First-principles data

Formula, Symmetry, Functional, Energy of formation [eV per atom]
trigonal HfTi2ZrN4, "P3m1, no. 156", MACE-MPA-0 (machine-learned potential), -1.69